When the Ge–Si1−xGex (x = 0.40625) heterointerface on a (001) Si substrate is calculated with HSE06+SOC, the Ec(Si0.59375Ge0.40625) - Ec(Ge) is -0.257 eV, the Ev(Ge) - Ev(Si0.59375Ge0.40625) is 0.633 eV, the computed bandgap of Ge is 0.455 eV and the computed bandgap of Si0.59375Ge0.40625 is 0.831 eV.